## amorphous Al2O3 with 7.2 OH per nm², reacted SiMe3Cl (split into C3H9Si (on O) and Cl (with no bond to the surface)), coverage 0.90 per nm²
r2SCAN on r2SCAN+rVV10 geometries results
remark: one small patch, and a learned potential made the glass; the surface is metastable, as it has a lower form; other products may be lower
ΔE_vac (adsorbate-covered minus adsorbate-free surface): -0.07 eV

## Si(111):H with a single H on every topmost Si atom, reacted ClF3 (split into ClF (with no bond to the surface) and 2 × F (on Si)), adsorbed at an areal density of 0.87/nm²
r2SCAN on r2SCAN+rVV10 geometries results
remark: other products may be lower
ΔE_vac (adsorbate-covered minus adsorbate-free surface): 0.33 eV

## β-Si3N4(0001) termination carrying 6.0 NH2 + 6.0 NH per nm², adsorbed product of the step N-H* + Ti(NMe2)4 → N-Ti(NMe2)3* + HNMe2, adsorbed at an areal density of 0.67/nm²
r2SCAN on r2SCAN+rVV10 geometries results
remark: the product may have lower forms
ΔE_vac (adsorbate-covered minus adsorbate-free surface): -0.03 eV

## (101) face of alpha-cristobalite SiO2 carrying 4.9 hydroxyls per square nanometre as single silanols, adsorbed product of the step O-ZrCl3* + H2O → O-ZrCl2(OH)* + HCl (earlier: ZrCl4 binds at O-H and loses Cl as HCl), adsorbed at an areal density of 0.61/nm²
r2SCAN on r2SCAN+rVV10 geometries results
remark: the product may have lower forms
ΔE_vac (adsorbate-covered minus adsorbate-free surface): 0.52 eV

## HfO2(-111) (monoclinic, hydroxylated, 2.3 terminal OH nm⁻² + 2.3 bridging OH nm⁻²), intact adsorbed TaCl5, adsorbed at an areal density of 0.76/nm²
r2SCAN on r2SCAN+rVV10 geometries results
remark: a bond of the surface opens
ΔE_vac (adsorbate-covered minus adsorbate-free surface): 0.62 eV

## amorphous InGaZnO4 with a surface OH density of 6.9 nm⁻², reacted H2S (split into SH (on Zn) and H (on O)), adsorbed at an areal density of 0.86/nm²
r2SCAN on r2SCAN+rVV10 geometries results
remark: one small patch, and a learned potential made the glass; the surface is metastable, as it has a lower form; other products may be lower
ΔE_vac (adsorbate-covered minus adsorbate-free surface): 0.43 eV